Calculated properties

[PBE0-D3(BJ)//ωB97X-D3(BJ)] gas-phase dissociation AlMe(AsH3) → Al(AsH3) + CH3 (remark: not checked against measurements): bond dissociation energy at 0 K = 2.74 eV
[ωB97M-V//ωB97X-D3(BJ)] gas-phase dissociation ZnMe(NC4H8) → ZnMe + NC4H8, ligand: pyrrolidino (remark: not checked against measurements): bond dissociation energy at 0 K = 2.92 eV
[B2GP-PLYP-D3(BJ)//ωB97X-D3(BJ)] cleavage of the SnH(OH)2–OH bond in gas-phase SnH(OH)3 (remark: not checked against measurements): bond dissociation energy at 0 K = 3.89 eV
[PBE0-D3(BJ)//ωB97X-D3(BJ)] gas-phase dissociation SiCpH → SiCp + H (remark: not checked against measurements): bond dissociation energy at 0 K = 2.95 eV
[r2SCAN-D4//ωB97X-D3(BJ)] gas-phase dissociation C6H5F → Ph + F, parent molecule: fluorobenzene (remark: not checked against measurements): bond dissociation energy at 0 K = 5.31 eV
[CCSD(T)//ωB97X-D3(BJ)] Cr + F dissociation channel of the isolated CrF molecule (remark: not checked against measurements): bond dissociation energy at 0 K = 5.04 eV
[r2SCAN-D4//ωB97X-D3(BJ)] cleavage of the GeF(OH)–OH bond in gas-phase GeF(OH)2 (remark: not checked against measurements): bond dissociation energy at 0 K = 2.10 eV
[PBE0-D3(BJ)//ωB97X-D3(BJ)] gas-phase dissociation Nb(NtBu)Br3 → Nb(NtBu)Br2 + Br (remark: not checked against measurements): bond dissociation energy at 0 K = 3.93 eV